CaCdSi2O6 in C2/c; PW91; effective mass of electrons 0.43 m_e
Lu2S3 in R-3c; PBEsol (remark: doubtful); effective mass of electrons 0.86 m_e
silver copper oxide (AgCu$_3$O$_2$) in No. 166; PBE+U; effective mass of electrons 1.30 m_e
GaScAl$_2$B$_2$N$_6$ in No. 8; PBE; effective mass of electrons 0.97 m_e